Simulation summary

## ZnSnPAs (I212121, no. 24), (001) in-plane biaxial strain of -2%
DFT (PBE) results
volume per atom: 24.2 Å^3/atom